First-principles data

Q: What does PET-OMat-S (machine-learned potential) give for BeZn3S4 [R3m]?
A: The energy relative to the P-43m structure is 18.66 meV/atom.